DFT results

Task: estimate the HISS result for Si dangling bond back-bonded to two Si and one O near the HfSiO4/Si(001) interface (0.7 Å into the Si from interface 1, the upper (001) face of Si against HfSiO4, total charge +1, reaction: Si-H → bare Si + H in a nearby bond) (remark: one path at one site in one model; the same calculation in HSE06 missed its lab check).
Answer: E_‡ relative to the neutral passivated site and a separate hole at the Si VBM 2.40 eV and final-state total energy relative to the neutral passivated site plus a hole at the Si valence-band top 1.50 eV